Computed values

With PBE+D3(BJ), we obtain for a sheet of 3R-MoSSe (R3m) (1 layer) a cleaving energy of 0.6 J m⁻².